Computed values

amorphous InGaZnO4, Zn atom (neighbours O at 1.92, 1.99, 2.05 and 2.06 Å; nearest metal Ga at 2.76 Å; 2.27 Å from the defect) at interstitial H (charge +1; as a hydroxyl; nearest metals Zn at 2.3 Å, Zn at 2.3 Å, Zn at 2.5 Å, In at 2.6 Å and Ga at 2.9 Å) by HSE06 ΔSCF on r2SCAN geometries (remark: not checked against measurements; a learned potential made the glass; without the cell's charged background, about 0.2 eV higher per unit of positive charge) => core-electron binding energy shift ΔCEBE of Zn 2p from the Zn mean in the defect-free film 0.70 eV